{"formula": "BiSbTe3", "case": "sheet, -1% biaxial strain in its plane", "xc": "MACE-MPA-0+D3(BJ) (machine-learned potential)", "lowest optical phonon at the zone centre (negative if imaginary) [cm⁻¹]": 43.76}
{"formula": "ZnCdGaIn3O8", "sg": "No. 160", "xc": "MACE-MPA-0 (machine-learned potential)", "lowest optical phonon at the zone centre (negative if imaginary) [cm⁻¹]": 78.78}
{"formula": "MgNb2O6", "sg": "No. 13", "xc": "SevenNet-0+D3(BJ) (machine-learned potential)", "lowest optical phonon at the zone centre (negative if imaginary) [cm⁻¹]": 60.66}
{"formula": "Pb4SiIBr3", "sg": "P-43m", "xc": "PET-OMat-S (machine-learned potential)", "lowest optical phonon at the zone centre (negative if imaginary) [cm⁻¹]": -44.62}
{"formula": "Si3CO8", "sg": "No. 12", "xc": "MACE-MPA-0+D3(BJ) (machine-learned potential)", "lowest optical phonon at the zone centre (negative if imaginary) [cm⁻¹]": -486.9}
{"formula": "CsGaSeTe", "sg": "No. 25", "xc": "SevenNet-l3i5 (machine-learned potential)", "lowest optical phonon at the zone centre (negative if imaginary) [cm⁻¹]": 31.38}
{"formula": "TiS2", "sg": "No. 164", "case": "uniaxially strained by +2.4% along [1-100]", "xc": "optB88-vdW", "lowest optical phonon at the zone centre (negative if imaginary) [cm⁻¹]": 118.0}
{"formula": "TaMoS2Se2", "sg": "No. 187", "case": "(0001) plane strained biaxially by +2.4%, remaining dimensions unchanged", "xc": "PBE+D3(BJ)", "lowest optical phonon at the zone centre (negative if imaginary) [cm⁻¹]": 22.06}
{"formula": "Li2AuGe", "sg": "No. 216", "xc": "PET-MAD-S 1.6 (machine-learned potential)", "lowest optical phonon at the zone centre (negative if imaginary) [cm⁻¹]": 125.7}
{"formula": "β-GaSe", "xc": "PBE+D3(BJ)", "lowest optical phonon at the zone centre (negative if imaginary) [cm⁻¹]": 19.07}
{"formula": "TeMoO6", "sg": "No. 99", "xc": "PET-OMAD-S (machine-learned potential)", "lowest optical phonon at the zone centre (negative if imaginary) [cm⁻¹]": -156.7}
{"formula": "rock-salt TiN", "sg": "Fm-3m", "case": "+3% biaxial strain in the (001) plane", "xc": "MEAM (force field)", "lowest optical phonon at the zone centre (negative if imaginary) [cm⁻¹]": 455.0}